DFT results

We ran r²SCAN+rVV10 on F-adsorbed InP(110) (θ = 5.4 F/nm², initially adsorbate-free surface) (surface unit cell of 1.47 nm²) (remark: a rebuilt layer, which a real surface needn't reach; from a provisional projection) and found that its initial-state average ICOHP of the back bonds to P left unbroken, for surface In that gains 2 added F neighbours is -4.53 eV and its final-state average ICOHP of the unbroken back bonds to P of surface In atoms having 2 added F neighbours is -4.79 eV.